First-principles data

r2SCAN molecular dynamics predicts that one impact of a neutral 56 eV Ar atom on graphite cut parallel to the (0001) plane (incident along the normal, on a line that passes 0.70 Å from C at the top and 0.72 Å from C at the top, slab at 0 K, at the moment of the greatest force on the projectile) (remark: the total energy wasn't well conserved; one trajectory, not a mean) has a kinetic energy of the projectile of 23.40 eV.
r2SCAN molecular dynamics predicts that one impact of a neutral 5 eV Cl atom on Cl-terminated Si(100)-(2×1) (one Cl per dimer atom) (incident along the normal, aimed at a point 0.1 Å from the highest Si atom, on a line that passes 0.75 Å from Cl 1.9 Å above the top and 0.10 Å from Si at the top, slab at 0 K, depths below the host's highest atom, negative above it) (remark: one trajectory, not a mean) has a kinetic energy of the projectile (at 88.4 fs) of 0.78 eV, a kinetic energy of the projectile (at 129.9 fs) of 0.17 eV, a kinetic energy of the projectile (at 171.9 fs) of 0.08 eV, a kinetic energy of the projectile (at 213.7 fs) of 0.65 eV, a kinetic energy of the projectile (at 285.3 fs) of 0.34 eV and a kinetic energy of the projectile (at 324.3 fs) of 0.74 eV.
r2SCAN molecular dynamics predicts that one impact of a neutral 25 eV He atom on bare W(100) (incident along the normal, on a line that passes 1.46 Å from W at the top and 1.59 Å from W at the top, slab at 0 K, depths below the host's highest atom, negative above it) (remark: one trajectory, not a mean) has a kinetic energy of the projectile (at 0.4 fs) of 24.79 eV, a kinetic energy of the projectile (at 2.3 fs) of 24.64 eV, a kinetic energy of the projectile (at 4.1 fs) of 24.23 eV, a kinetic energy of the projectile (at 6.1 fs) of 23.22 eV, a kinetic energy of the projectile (at 8 fs) of 20.53 eV and a kinetic energy of the projectile (at 10.2 fs) of 17.51 eV.
r2SCAN molecular dynamics gives one impact of a neutral 6.8 eV Xe atom on bare Pt(111) (incident at 30° from the normal, on a line that passes 1.00 Å from Pt at the top and 1.90 Å from Pt at the top, slab at 0 K, depths below the host's highest atom, negative above it) (remark: one trajectory, not a mean) a kinetic energy of the projectile (at 118.4 fs) of 1.27 eV, a kinetic energy of the projectile (at 160.4 fs) of 1.85 eV, a kinetic energy of the projectile (at 196.4 fs) of 2.12 eV, a kinetic energy of the projectile (at 232.4 fs) of 2.19 eV, a kinetic energy of the projectile (at 304.4 fs) of 2.13 eV and a kinetic energy of the projectile (at 340.4 fs) of 2.10 eV.